Within HISS, V_O + 2 H near the a-HfO2/a-InGa3Zn2O8 interface (at a depth of 1.0 Å in amorphous HfO2 from interface 1) (remark: one site in one model; the passivant doesn't stay bonded at the defect; includes a wider rearrangement of the stack; the same calculation in HSE06 missed its lab check) is found to have a transition level above valence band of amorphous InGa3Zn2O8 (+4/+2) of 3.81 eV.
extra H atom at an interstitial site near the amorphous Al2O3/amorphous InGa3Zn2O8 interface (amorphous InGa3Zn2O8 layer, 5.5 Å away from interface 2, bonded to 1 oxygen when the charge is +1 and to 2 gallium when it is -1) was studied in DFT-r2SCAN (remark: one site in one model; one charge is only metastable; the same calculation in HSE06 missed its lab check), where its transition level above valence band of amorphous InGa3Zn2O8 (+1/0) equals 4.55 eV.